Calculated properties

DFT-r2SCAN run on orthorhombic La2MgO4 (Imma, no. 74) (remark: doubtful) finished: directional harmonic mean hole mass ⟨1/m_h*⟩⁻¹ = 1.508 m₀
DFT (LDA) run on tetragonal In2CoSc3 (P4/mmm, no. 123), biaxial ε_∥ = +2.4%, (110) plane (remark: doubtful) finished: elastic strain energy = 10.00 meV per atom
DFT-HSE06 run on tetragonal CoTiSb (P4/nmm, no. 129) finished: cell volume per atom = 15.8 Å^3/atom
DFT-PBEsol run on orthorhombic HgCu2SiSe2S2 (Fmm2, no. 42) finished: E_f = -0.36 eV atom⁻¹
rVV10 run on monoclinic ZrS3 (P2_1/m, no. 11), uniaxial [010] strain of +1.5% (remark: without LO-TO splitting) finished: maximum zone-center phonon frequency (no LO-TO splitting) = 500 cm-1; vs expt.: unstrained ZrS3 (P21/m): highest zone-centre phonon 530 cm⁻¹ (298 K, Ag mode, Raman)
optB88-vdW run on Sr2FeO2F2 (I4/mmm), -3.6% uniaxial strain along [110], other dimensions held finished: electronic density of states near the Fermi level (within about 0.2 eV) = 0.330 states/eV per atom, spin polarization around the Fermi energy = -73.28 %, highest spin magnetic moment among all atomic sites = 2.865 μ_B
DFT-HSE06 run on orthorhombic ordered Hf0.5Zr0.25Ti0.25O2 (Cmm2, no. 35), biaxial ε_∥ = +2.4%, (001) plane finished: calculated minimum direct band gap = 4.292 eV, elastic strain energy = 15.58 meV per atom, average of the two in-plane principal stresses (tension taken as positive) = 8.316 GPa
PET-OMAD-S (machine-learned potential) run on orthorhombic NiZr3O (Cmcm, no. 63) finished: cell volume per atom = 15.6 Å^3/atom
DFT-HSE06 run on KFeO6Cl (P312) finished: calculated band-gap energy = 3.10 eV
DFT-PBEsol run on Co2IrAl3 (P4/mmm) finished: cell volume per atom = 12.0 Å^3/atom
r2SCAN+D3(BJ) run on KAgGa2S4 (I-42m) finished: orientationally averaged electronic relative permittivity ε_r,∞ = 5.127, direction-averaged n(0) = 2.264
DFT-r2SCAN run on Mg2Nb2Zr (I4/mmm) finished: ρ = 5.365 g/cm³, average distance from each atom to its closest neighbor = 2.883 angstrom, cell length a = 2.883 angstrom, unit cell dimension c = 24.26 angstrom, mean bond length between the Nb site and its 12 nearest neighbours = 3.060 angstrom
mBJ run on RbAg2CuS2 (I4/mmm) finished: directional harmonic mean hole mass ⟨1/m_h*⟩⁻¹ = 1.008 m₀
DFT-r2SCAN run on tetragonal Sc2Ge (P4/nmm, no. 129) finished: 300 K lattice-scattering resistivity in the basal plane = 55.88 μΩ·cm, phonon-induced electrical resistivity in the c direction at room temperature = 81.88 μΩ·cm, electron-phonon coupling parameter = 0.220, electron mean free path λ (300 K) = 4.627 nm
M06-SX run on Al2O3 (R3m) finished: calculated minimum direct band gap = 6.632 eV; vs expt.: Al2O3 (hR10, R-3c): band gap 8.7 eV (ceramic, >99% purity)
DFT-PBEsol run on Ir2Al2Ge (P-3m1) finished: bulk modulus K = 194 GPa
DFT-HSE06 run on chalcopyrite MgGeAs2, at 3 GPa finished: relative volume variation = -4.469 %
DFT (LDA) run on tetragonal VAg2CuTe4 (P-42m, no. 111) (remark: doubtful) finished: electron effective mass m* = 1.48 m₀
TPSS run on TiNH (F-43m), +4.5% shear strain between [001] and [110] finished: elastic strain energy = 1.007 meV per atom, stress in shear = 1.422 GPa
MACE-MPA-0 (machine-learned potential) run on TiPtRhZn (I-4m2) finished: Voigt–Reuss–Hill shear modulus = 77.77 GPa, VRH-averaged elastic modulus E = 206.0 GPa, second-order elastic constant C11 = 263.2 GPa, second-order elastic constant C12 = 168.6 GPa, second-order elastic constant C13 = 155.8 GPa, second-order elastic constant C33 = 270.8 GPa
PET-OMAD-S (machine-learned potential) run on orthorhombic ordered Sc0.625Al0.375N (Immm, no. 71) finished: Voigt–Reuss–Hill shear modulus = 161.6 GPa, VRH-averaged elastic modulus E = 387.1 GPa, Poisson's ratio (Voigt–Reuss–Hill average) = 0.198, longitudinal sound speed in the polycrystalline material = 10.05 km/s, S-wave velocity of the polycrystalline material = 6.168 km/s, Debye temperature from elastic wave velocities = 934.3 K
DFT-HSE06 run on cubic In2CaO4 (Fd-3m, no. 227), biaxial ε_∥ = -1.2%, (001) plane finished: lowest Γ-point phonon frequency excluding acoustic modes (imaginary reported as negative) = 94.66 cm-1
PET-OMat-S+D3(BJ) (machine-learned potential) run on Na2BaSrAs2 (P-4m2) finished: ΔH_mix relative to NaSrAs (F-43m) and NaBaAs (F-43m) = 5.732 meV per atom
PET-OMAD-S+D3(BJ) (machine-learned potential) run on trigonal HfSiC2 (P3m1, no. 156), uniaxial [0001] strain of +0.5% finished: cell volume per atom = 12.8 Å^3/atom
DFT-PBEsol run on tetragonal CrRb2F4 (I4/mmm, no. 139) finished: calculated band-gap energy = 0.00 eV
r2SCAN+rVV10 run on monoclinic MgGeSb2O8 (C2/m, no. 12) finished: E_f = -1.68 eV atom⁻¹
DFT-PBEsol run on ZnTl2SiP4 (I-42m) finished: Debye temperature from elastic wave velocities = 293.0 K
rVV10 run on orthorhombic ordered Ge0.75Si0.25 (Pmma, no. 51) finished: lowest Γ-point phonon frequency excluding acoustic modes (imaginary reported as negative) = 67.49 cm-1
OFR2 run on trigonal Cu2Ni (P-3m1, no. 164), uniaxial [11-20] strain of +2.25% finished: electronic density of states near the Fermi level (within about 0.2 eV) = 0.595 states/eV per atom, average band velocity magnitude at E_F = 4.753 10⁵ m/s, elastic strain energy = 3.455 meV per atom, tension-positive uniaxial stress = 4.096 GPa
vdW-DF2 run on cubic SnCuAgTi (F-43m, no. 216), using the TiRhCuSn cell parameters (remark: doubtful) finished: net magnetization = 0.00 μB per atom
DFT-HSE06 run on cubic ZrCaH6 (Fm-3m, no. 225) finished: ρ = 1.586 g/cm³, average distance from each atom to its closest neighbor = 1.986 angstrom, cell length a = 8.316 angstrom, mean bond length between the H site and its 2 nearest neighbours = 2.079 angstrom
DFT (LDA) run on GaAl3AsSb3 (P3m1) finished: calculated band-gap energy = 0.00 eV